## Si (Fd3̄m), ordered alloy with Be substituting for 1 of 16 Si atoms, neutral Si15Be cell of symmetry F-43m, in tension along [111], other stresses relaxed
r²SCAN results
distance between the Si-Si neighbours that the load stretches most (at 0% tensile strain): 2.350 Å
distance between the Si-Si neighbours that the load stretches most (at 1% tensile strain): 2.363 Å
distance between the Si-Si neighbours that the load stretches most (at 2.5% tensile strain): 2.380 Å
distance between the Si-Si neighbours that the load stretches most (at 5% tensile strain): 2.410 Å
distance between the Si-Si neighbours that the load stretches most (at 7.5% tensile strain): 2.451 Å
distance between the Si-Si neighbours that the load stretches most (at 10% tensile strain): 2.500 Å

## CoSi₂ (Fm3̄m), fluorite-type structure, under a constant hydrostatic tension of 2 GPa, in tension along [111], other stresses relaxed, stress and strain counted from the hydrostatic state
r²SCAN results
distance between the Si-Si neighbours that the load stretches most (at 0% tensile strain): 2.666 Å
distance between the Si-Si neighbours that the load stretches most (at 1% tensile strain): 2.684 Å
distance between the Si-Si neighbours that the load stretches most (at 2.5% tensile strain): 2.713 Å
distance between the Si-Si neighbours that the load stretches most (at 5% tensile strain): 2.764 Å
distance between the Si-Si neighbours that the load stretches most (at 7.5% tensile strain): 2.827 Å
distance between the Si-Si neighbours that the load stretches most (at 8.8% tensile strain): 2.861 Å